Relaxed structures from a DFT study of an O vacancy near the interface of Hf0.5Zr0.5O2/SiO2 on Si(001)

They can include metastable forms and reference structures, such as a clean host or a free molecule. Learned potentials proposed many of the starting structures, and made any amorphous part.

A periodic cell (H8Hf34O259Si244Zr32, charge +1, net moment 1 μB), relaxed in HSE06:
577
Lattice="10.8885 10.8885 0 -10.8885 10.8885 0 1.0861 -0.355 38.0228" pbc="T T T"
O -8.055 13.596 0.121
O 2.818 13.616 0.153
O -2.604 19.01 0.203
Si 1.747 7.235 0.274
O -2.624 8.111 0.253
Si 3.998 14.735 0.299
Si -6.917 14.759 0.271
Si -1.452 20.153 0.271
Si 1.576 1.71 0.411
Si -1.477 9.249 0.393
Si -6.814 9.381 0.442
Si 4.035 9.388 0.394
Si 1.563 12.612 0.422
Si 1.976 17.936 0.393
Si -3.714 17.863 0.492
Si -1.745 3.576 0.632
Si -3.714 6.945 0.554
Si -3.431 12.71 0.604
Si 7.477 12.69 0.594
Si -1.748 14.471 0.63
Si 2.844 5.527 1.536
Si -8.088 10.939 1.632
Si 2.788 10.941 1.631
Si 0.21 19.034 1.557
Si 0.172 8.216 1.71
Si 5.574 8.194 1.707
Si 8.443 10.899 1.718
Si -5.277 13.701 1.665
Si 5.637 13.67 1.673
Si 2.993 16.344 1.734
Si 0.069 2.745 1.843
Si -2.596 5.376 1.85
Si -5.297 8.18 1.769
Si -2.479 10.928 1.758
Si -2.614 16.285 1.81
Si 0.065 13.649 1.855
Si 1.507 4.187 3.015
Si 4.214 6.806 3.024
Si -9.396 9.535 3.006
Si 6.976 9.566 3.03
Si -6.659 12.281 2.983
Si 4.234 12.267 2.986
Si -1.139 17.689 3.006
Si -6.59 6.796 3.148
Si -1.155 6.79 3.072
Si -3.912 9.57 3.074
Si 1.496 9.596 3.075
Si 1.519 15.046 3.075
Si -1.143 1.288 3.191
Si -4.003 4.102 3.182
Si -1.151 12.201 3.209
Si -4.014 15.016 3.16
Si -2.573 2.703 4.446
Si 2.878 2.771 4.352
Si -8.018 8.194 4.397
Si -2.539 8.178 4.41
Si 2.873 8.196 4.388
Si -5.309 10.928 4.397
Si 5.592 10.914 4.385
Si -2.59 13.618 4.443
Si 2.889 13.632 4.385
Si 0.174 16.381 4.446
Si -2.536 19.06 4.362
Si 0.186 5.476 4.459
Si 5.541 5.495 4.477
Si -10.672 10.839 4.498
Si 0.203 10.881 4.542
Si -5.283 5.47 4.554
Si 1.564 1.392 5.773
Si -1.193 4.088 5.784
Si 4.202 4.098 5.787
Si -3.879 6.841 5.829
Si 6.979 6.843 5.769
Si 1.533 6.851 5.786
Si -1.195 9.512 5.818
Si 4.249 9.546 5.763
Si 9.689 9.501 5.791
Si -6.649 9.553 5.77
Si 6.944 12.249 5.783
Si -3.948 12.264 5.784
Si 1.567 12.289 5.816
Si -1.202 14.994 5.778
Si 4.212 14.972 5.812
Si 1.526 17.738 5.787
Si 0.177 2.732 7.139
Si 2.875 5.481 7.14
Si 5.623 8.2 7.14
Si -2.569 10.903 7.127
Si 8.326 10.889 7.118
Si -5.297 13.636 7.131
Si 0.17 13.642 7.148
Si 5.602 13.619 7.143
Si -2.56 16.354 7.145
Si 2.871 16.368 7.142
Si -2.53 5.454 7.173
Si -5.273 8.205 7.151
Si 0.171 8.166 7.171
Si -7.982 10.926 7.155
Si 2.914 10.913 7.163
Si 0.161 19.054 7.164
Si -3.925 4.086 8.501
Si 1.525 4.124 8.493
Si -6.635 6.819 8.497
Si -1.179 6.815 8.543
Si 4.26 6.819 8.494
Si -9.36 9.542 8.492
Si 1.536 9.537 8.503
Si -3.901 9.56 8.51
Si 6.991 9.552 8.505
Si -6.614 12.282 8.52
Si -1.211 12.265 8.483
Si 4.279 12.272 8.528
Si 9.68 12.255 8.478
Si -3.932 14.983 8.493
Si 1.521 15.021 8.502
Si -1.198 17.705 8.527
Si 2.919 2.796 9.84
Si 0.134 10.88 9.83
Si 11.021 10.877 9.831
Si 2.917 13.683 9.839
Si 0.179 5.452 9.891
Si 5.614 5.457 9.864
Si -7.977 8.196 9.857
Si -2.556 8.189 9.881
Si 2.92 8.191 9.862
Si 8.33 8.187 9.883
Si -5.233 10.928 9.873
Si 5.661 10.92 9.874
Si -2.579 13.613 9.856
Si 8.316 13.604 9.858
Si 0.164 16.349 9.887
Si 5.613 16.344 9.862
Si 1.529 1.388 11.071
Si 1.528 12.277 11.074
Si -1.233 4.093 11.198
Si -3.934 6.826 11.219
Si 1.555 6.832 11.222
Si 6.955 6.825 11.224
Si -6.568 9.543 11.199
Si 4.325 9.541 11.204
Si -1.239 14.986 11.2
Si 1.546 17.726 11.218
Si 4.284 4.117 11.274
Si 9.672 9.548 11.268
Si -1.215 9.551 11.266
Si -3.896 12.261 11.289
Si 6.996 12.256 11.29
Si 4.282 15.004 11.271
Si 0.146 2.664 12.434
Si -7.953 10.984 12.4
Si 2.937 10.985 12.402
Si 0.142 13.554 12.434
Si -2.58 5.476 12.571
Si 2.938 5.53 12.61
Si -5.236 8.19 12.635
Si 0.19 8.189 12.579
Si 5.654 8.191 12.64
Si -2.583 16.363 12.581
Si 2.932 16.419 12.603
Si 0.187 19.077 12.584
Si -2.588 10.864 12.699
Si 8.302 10.862 12.703
Si -5.242 13.633 12.662
Si 5.647 13.631 12.657
Si 1.505 4.053 13.705
Si -9.249 9.618 13.747
Si 1.64 9.617 13.747
Si 1.502 14.944 13.706
Si -1.186 6.83 13.926
Si -6.639 12.211 13.923
Si -1.13 12.222 13.931
Si 4.25 12.214 13.925
Si 9.762 12.221 13.93
Si -1.188 17.718 13.933
Si -3.904 15.022 14.033
Si 6.987 15.024 14.021
Si 4.228 6.931 14.057
Si 4.227 17.816 14.052
Si -3.909 9.49 14.152
Si 6.98 9.49 14.157
Si 2.6 2.533 15.065
Si 0.019 5.194 15.058
Si 2.599 13.423 15.066
Si 0.017 16.08 15.064
Si 0.542 0.202 15.168
Si -2.187 2.984 15.183
Si -7.632 8.787 15.212
Si 3.257 8.79 15.216
Si -5.817 10.414 15.226
Si 5.072 10.417 15.228
Si 0.54 11.09 15.167
Si -2.189 13.867 15.194
Si -5.053 5.776 15.32
Si 5.833 5.781 15.326
Si -2.667 7.857 15.47
Si 8.221 7.859 15.477
O 1.538 1.417 15.606
O 1.537 12.305 15.603
O -1.075 4.102 15.663
O -1.075 14.986 15.669
O -3.849 6.781 15.768
O 7.04 6.781 15.775
H 0.805 5.82 16.144
H 0.803 16.704 16.15
O 3.043 3.342 16.403
O 3.036 14.231 16.407
O -2.732 13.103 16.533
O 8.148 13.112 16.519
O 0.308 10.273 16.573
H -5.541 10.843 16.627
H 5.346 10.847 16.629
O 0.309 21.159 16.573
O 5.116 5.417 16.742
O 2.482 8.675 16.688
O 5.13 16.287 16.738
O 2.48 19.556 16.684
O -1.994 8.106 16.959
O -1.995 18.998 16.967
Si 1.281 9.386 17.537
Si 1.283 20.27 17.535
Si 2.582 3.402 17.949
O -4.418 14.456 17.938
O -0.852 5.943 18.003
Si -3.03 13.63 18.031
Si 7.862 13.623 18.023
Si 2.58 14.293 17.955
O 6.465 14.435 17.961
O -0.856 16.835 18.011
O 1.065 4.007 18.073
Si 5.306 4.664 18.146
O 1.063 14.899 18.082
Si 5.31 15.545 18.149
Si -1.104 7.532 18.199
O 0.33 8.275 18.224
Si -1.104 18.423 18.206
O 0.331 19.163 18.227
O -1.666 3.505 18.497
O -1.668 14.396 18.506
O 3.817 4.22 18.639
Si -0.387 4.521 18.638
O -8.235 12.809 18.565
O 2.652 12.812 18.573
O 3.817 15.112 18.64
Si -0.39 15.412 18.647
O -8.915 10.275 18.695
O 1.967 10.279 18.701
O -3.415 12.425 19.01
O 7.505 12.395 18.983
O -4.958 5.588 19.325
O 5.924 5.589 19.328
Si -8.821 11.665 19.519
Si 2.063 11.668 19.527
O -1.861 7.767 19.645
O -1.859 18.666 19.653
O 0.565 1.268 19.91
O 0.561 12.162 19.917
O -4.229 10.115 20.018
O 6.67 10.102 20.002
O -0.161 4.753 20.215
O -0.165 15.647 20.224
Si -3.355 11.469 20.295
Si 7.546 11.454 20.278
O 9.133 11.144 20.499
O -1.765 11.159 20.49
Si -4.498 5.222 20.834
Si -4.505 16.108 20.836
O -7.943 11.508 20.864
O 2.937 11.51 20.874
Si -0.486 1.035 21.086
O -3.047 4.586 21.116
Si -0.496 11.93 21.087
O -3.055 15.472 21.117
Si -1.661 8.012 21.238
Si -1.672 18.904 21.249
Hf -4.867 8.819 21.336
Hf 6.016 8.817 21.322
O -4.509 6.691 21.538
O 6.37 6.689 21.542
O -5.585 15.069 21.489
O 5.308 15.073 21.486
O -0.483 8.965 21.607
O -0.496 19.85 21.64
O 3.284 5.785 21.73
O -3.807 12.131 21.689
O 7.079 12.131 21.66
O 3.288 16.677 21.733
Zr -1.144 4.486 21.833
Zr -1.153 15.38 21.838
O -0.834 2.423 21.921
O -0.842 13.317 21.925
O -6.711 8.264 21.957
O 4.176 8.258 21.976
O -1.527 6.612 22.105
O -3.002 8.588 22.056
O 7.869 8.592 22.058
O -1.546 17.499 22.106
O 2.876 3.176 22.21
Si 3.916 4.391 22.25
O 1.581 7.709 22.21
O 2.877 14.07 22.213
Si 3.922 15.282 22.249
O 1.587 18.603 22.214
O 0.181 0.298 22.371
Si 3.044 7.204 22.443
O 0.158 11.188 22.375
Si 3.052 18.101 22.439
O -5.414 10.261 22.645
O 5.45 10.274 22.613
Hf -7.739 11.955 22.77
Hf 3.152 11.957 22.781
O 0.421 4.806 23.186
Zr 0.717 9.252 23.155
O 0.414 15.701 23.188
Zr 0.724 20.139 23.169
O -8.264 10.002 23.318
O 2.61 9.999 23.31
Zr -3.278 6.655 23.367
Zr -3.292 17.536 23.374
Hf -4.277 11.757 23.582
Hf 6.604 11.763 23.55
O -5.995 12.804 23.615
O 4.903 12.828 23.598
O 1.62 1.837 23.762
O 1.613 12.734 23.757
O 3.869 4.607 23.907
O -4.393 5.036 23.882
O 3.876 15.5 23.908
O -4.406 15.917 23.895
Hf -0.423 1.567 23.978
O -2.005 4.893 23.979
Hf -0.43 12.467 23.975
O 8.437 12.881 24.038
O -2.015 15.783 23.984
O 3.361 7.215 24.114
O -4.98 7.625 24.116
O 5.895 7.615 24.127
O -2.454 12.889 24.055
O 3.374 18.113 24.111
Hf 1.871 3.842 24.221
Zr -6.421 9.221 24.19
Zr 4.466 9.213 24.166
Hf 1.87 14.74 24.214
O 0.608 7.856 24.724
O 0.61 18.742 24.734
Zr -0.429 6.046 24.767
O -2.134 7.46 24.837
O -0.231 10.664 24.795
O 10.667 10.654 24.794
Zr -0.436 16.934 24.778
O -2.144 18.351 24.833
O 6.266 10.179 24.928
O -4.618 10.175 24.978
Hf 5.07 16.831 25.05
Hf 5.054 5.934 25.063
O 3.737 11.229 25.126
Zr -3.359 14.524 25.088
Zr 7.544 14.521 25.068
O -7.145 11.203 25.171
O 0.144 3.074 25.308
O 0.141 13.977 25.306
O 1.411 5.499 25.497
O 1.411 16.385 25.502
O -4.297 12.601 25.57
O 6.596 12.593 25.555
Zr 4.562 13.109 25.749
Zr -6.331 13.079 25.765
O 2.732 3.023 25.95
O 2.731 13.92 25.944
O -5.287 14.923 26.017
O 5.623 14.927 25.994
Hf 2.164 7.334 26.076
O -7.146 8.77 26.105
O 3.713 8.788 26.083
Hf 2.18 18.214 26.08
O -4.147 6.288 26.39
O 6.724 6.283 26.394
O 3.771 6.064 26.598
O -2.224 9.762 26.598
O 8.663 9.766 26.579
O 3.796 16.938 26.585
O -1.054 6.02 26.662
O -1.08 16.899 26.659
Hf -2.541 7.587 26.842
Hf 8.334 7.591 26.833
Hf 10.578 10.446 26.84
Hf -0.324 10.478 26.83
Zr -4.034 10.625 26.847
Zr 6.876 10.662 26.785
O 1.508 0.778 26.932
O 1.286 9.14 26.947
O 1.494 11.691 26.927
O -2.863 3.756 26.968
Zr -7.823 10.464 27.004
Zr 3.06 10.5 26.957
O -2.876 14.651 26.989
O 1.314 20.016 26.954
O -0.909 1.471 27.121
O -0.914 12.384 27.123
Hf 0.971 2.716 27.208
Hf 0.965 13.634 27.203
O -6.132 11.796 27.422
O 4.731 11.816 27.392
O 6.554 8.827 27.601
O -4.272 8.785 27.687
Zr -4.355 4.929 27.945
Zr -4.364 15.829 27.964
O 1.883 6.875 28.134
O -0.888 7.912 28.147
O 1.932 17.771 28.124
O -0.894 18.816 28.103
O -0.46 3.926 28.248
O -3.567 12.043 28.233
O 7.303 12.049 28.22
O -0.464 14.827 28.268
O 2.287 3.766 28.395
O 2.279 14.675 28.394
Hf -1.973 13.415 28.463
Hf 8.912 13.396 28.452
O 4.943 14.579 28.523
Zr 3.373 5.486 28.581
O -2.809 6.157 28.613
O -5.951 14.581 28.569
Zr 3.403 16.383 28.577
O -2.842 17.08 28.614
Hf -0.885 5.855 28.798
Hf -0.907 16.766 28.816
O -5.619 6.415 28.944
O 5.222 6.425 28.928
O -0.237 10.345 28.944
O 10.651 10.336 28.931
Zr 0.852 8.555 29.043
O -8.085 9.697 28.998
O 2.782 9.73 28.95
Zr 0.847 19.404 29.067
Zr -5.233 12.792 29.257
Zr 5.637 12.795 29.252
O 0.955 1.864 29.428
Hf 5.822 8.356 29.428
O 0.934 12.768 29.446
Hf -4.96 8.298 29.543
O -3.557 14.353 29.488
O 7.329 14.353 29.476
O -5.394 10.42 29.699
O 5.439 10.489 29.683
O -7.085 12.368 29.971
O 3.766 12.413 29.952
O 0.198 17.818 30.2
Hf 2.405 2.932 30.271
O 0.2 6.954 30.257
O 9.288 12.757 30.336
Hf 2.38 13.865 30.276
O 7.414 8.25 30.45
O -1.607 12.746 30.355
O 2.87 5.101 30.469
O 2.926 15.993 30.458
O -3.339 8.147 30.555
Hf -7.177 10.338 30.599
Hf 3.646 10.399 30.567
Zr 0.022 11.395 30.67
Zr 10.918 11.371 30.658
O -1.264 4.616 30.811
O -1.323 15.543 30.826
O 4.456 8.501 30.93
O -6.348 8.464 31.023
O 0.927 9.336 30.998
O 0.875 20.238 30.982
O -4.985 13.355 31.333
O 5.863 13.423 31.324
Zr -2.932 14.128 31.495
Zr 7.945 14.135 31.479
O 2.015 0.83 31.656
O 1.999 11.754 31.668
O 1.074 14.577 31.73
O 1.121 3.564 31.767
Si -0.234 4.396 32.023
Si 7.738 8.417 32.018
Si -0.289 15.388 32.044
O 3.58 3.371 32.129
Hf 0.404 7.712 32.113
Si -3.032 8.412 32.116
O 3.516 14.269 32.148
O -3.735 4.952 32.19
O -3.803 15.818 32.162
Hf 0.28 18.75 32.235
O 2.479 7.201 32.307
O 2.426 18.105 32.349
O -1.71 18.717 32.292
O 7.488 9.95 32.436
O -3.315 9.967 32.417
O -0.917 11.047 32.44
O 9.896 11.002 32.362
O -1.53 7.963 32.475
Zr 2.607 5.147 32.579
O 0.441 5.721 32.635
Si -6.002 13.458 32.597
Si 4.851 13.505 32.598
Zr 2.52 16.07 32.552
O 3.252 9.851 32.721
O -3.032 12.606 32.741
O 7.822 12.598 32.699
O 0.366 16.699 32.705
O 6.509 7.59 32.812
O -7.633 9.831 32.767
O -4.212 7.593 32.938
Hf 4.176 7.984 32.947
Si 8.433 11.147 33.019
Si -2.407 11.162 33.05
O -6.591 11.991 32.978
O 4.299 12.016 32.969
O 4.82 16.884 33.049
O 4.759 5.948 33.066
Hf -6.809 7.947 33.066
Si -8.107 11.352 33.056
Si 2.794 11.371 33.056
O -1.074 3.578 33.171
Si 6.41 5.937 33.187
Si -4.43 5.952 33.219
O -1.093 14.487 33.162
O -5.428 14.193 33.933
O 5.434 14.224 33.937
O 0.305 19.613 34.018
O 1.946 0.782 34.366
O 1.955 11.645 34.377
O 2.386 5.471 34.516
O 2.478 16.125 34.505
O 8.292 10.998 34.642
O -3.665 16.743 34.586
O -3.676 5.771 34.653
O 0.861 7.668 34.696
O -2.604 10.973 34.667
Si -0.87 3.453 34.83
O 3.488 7.861 34.814
Si -0.882 14.328 34.822
O 3.438 18.529 34.922
O 0.652 2.891 35.167
O 0.638 13.752 35.154
Si 2.267 6.896 35.262
O -2.084 13.41 35.348
O -1.61 18.354 35.336
O 3.483 2.557 35.387
O -1.189 4.945 35.374
O -1.703 7.476 35.432
Si -0.426 8.484 35.387
O 3.493 13.409 35.406
O 8.807 13.438 35.356
O -1.229 15.802 35.371
Si 1.97 1.934 35.516
Si 1.97 12.817 35.52
Si -5.775 13.684 35.459
Si 5.114 13.693 35.463
Si 2.464 17.37 35.541
Si -0.122 19.038 35.455
Si -2.399 6.021 35.624
O -4.68 12.472 35.619
O 6.218 12.486 35.592
Si -2.376 16.95 35.567
Si -3.068 12.155 35.669
Si 7.828 12.168 35.653
O 0.954 17.887 35.805
O -5.483 14.706 36.691
O 5.415 14.687 36.718
O -0.081 20.11 36.7
O 2.113 6.6 36.847
O 0.018 9.119 36.825
O 1.883 1.232 36.968
O 1.869 12.126 36.978
O 2.864 16.794 37.003
O -3 5.93 37.121
O -3.015 16.88 37.053
H 5.752 9.635 37.213
O -2.734 11.701 37.167
O 8.149 11.712 37.154
H -0.201 3.656 37.319
H -5.076 9.594 37.254
H -0.196 14.517 37.31
O 4.026 7.918 37.91
O -6.819 7.903 37.989
